Compound  Symmetry  Case  Theory  Remark  E_form [eV]
Ge3Bi2Te6  Cm  neutral Ge vacancy (site 2 of 3), 33-atom cell, from the pure elements  optB88-vdW  -  0.93
AlInZnS4  R3m, No. 160  point defect In_Zn^{0}, 28-atom cell, from the pure elements  MACE-MPA-0 (machine-learned potential)  -  0.57
ordered Sn0.25Si0.25Ge0.5  P1, No. 1  point defect V_Si^{0} (site 2 of 3), 24-atom cell, from the pure elements  DFT-LDA  doubtful  1.51
ordered Ge0.875Si0.125  Amm2, No. 38  point defect V_Ge^{0} (site 1 of 5), 32-atom cell, Si-rich  DFT (PBEsol)  doubtful  2.75
ordered In0.6Ga0.4P0.6Sb0.4  Cm, No. 8  point defect P_Ga^{0} (site 2 of 2), 30-atom cell, from the pure elements  revPBE  doubtful: it includes the strain energy of another functional's geometry  2.08
HfZr2N3  P-3m1  neutral N vacancy (next to 6 Zr), 24-atom cell, from the pure elements  PET-OMAD-S (machine-learned potential)  -  3.13
FeAsCl  Pmn2_1, No. 31  point defect V_Cl^{0}, 24-atom cell, from the pure elements  DFT (PBEsol)  -  3.08
Mg14MoGa  Amm2  neutral Mg vacancy (site 4 of 7), 32-atom cell, from the pure elements  DFT (PBEsol)  -  0.80
HfTiO4  P21  neutral Ti-on-Hf antisite, 24-atom cell, from the pure elements  DFT (PBEsol)  doubtful  1.63
Cd2SbPS6  -  point defect V_S^{0} (3-fold site) in a sheet, 30-atom cell, from the pure elements  SevenNet-l3i5 (machine-learned potential)  -  -0.26
ordered Sn0.75Si1.25GeC  P3m1, No. 156  point defect V_Sn^{0} (next to 3 C), 48-atom cell, from the pure elements  PET-OMat-S (machine-learned potential)  -  1.03
AlSc2YN4  P2/m, No. 10  point defect V_Sc^{0} (site 2 of 2), 32-atom cell, from the pure elements  DFT (PBE)  doubtful: it includes the strain energy of another functional's geometry  7.49
ordered W0.5Mo0.5O3  P4mm, No. 99  point defect V_O^{0} (next to 1 W), 32-atom cell, from the pure elements  DFT (PBEsol)  -  3.34
TiMoS2Te2  P3m1  neutral Ti vacancy, 24-atom cell, from the pure elements  rev-vdW-DF2  -  3.36
Zn2MgO3  R3, No. 146  point defect V_O^{0} (site 1 of 4), 24-atom cell, from the pure elements  MACE-MPA-0+D3(BJ) (machine-learned potential)  -  4.85
ordered WS1.25Se0.75  Cm, No. 8  point defect V_W^{0} (site 1 of 4), 24-atom cell, from the pure elements  optB88-vdW  doubtful: it includes the strain energy of another functional's geometry  5.11
ZrAs  Fm-3m  neutral Zr vacancy, 32-atom cell, Zr-rich  SevenNet-0 (machine-learned potential)  -  1.75
CdPb3Se2Te2  R-3m, No. 166  point defect Pb_Cd^{0}, 32-atom cell, from the pure elements  DFT (PBEsol)  -  -0.06
cubic perovskite strontium titanium trioxide  -  point defect V_O^{0}, 40-atom cell, from the pure elements  MACE-MPA-0 (machine-learned potential)  -  4.84
α-TeO2  P41212  neutral O interstitial, 24-atom cell, O-rich  MACE-MPA-0+D3(BJ) (machine-learned potential)  -  0.86
ordered WS0.5Se1.5  P3m1, No. 156  point defect V_W^{0} (next to 3 S and 3 Se), 24-atom cell, from the pure elements  SevenNet-0+D3(BJ) (machine-learned potential)  -  3.35
MgLi11  P-6m2, No. 187  point defect Mg_Li^{0} (site 1 of 6), 48-atom cell, Li-rich  DFT (PBEsol)  -  -0.08
Al3ScO6  Cm, No. 8  point defect V_O^{0} (next to 3 Al), 30-atom cell, from the pure elements  DFT-LDA  doubtful: it includes the strain energy of another functional's geometry  7.12
L-antimony(III) oxide fluoride  -  point defect H_i^{0}, 24-atom cell, from the pure elements  r2SCAN meta-GGA  doubtful: it includes the strain energy of another functional's geometry  1.60